1. GeO₂/Ge(110) interface with a nearby oxygen vacancy, 2.0 Å into the amorphous GeO2 from interface 1, at a site bonded to 2 Ge: HSE06 hybrid DFT (remark: one site in one model; shallow levels aren't counted) stable charge state throughout the Ge band gap 0.00 e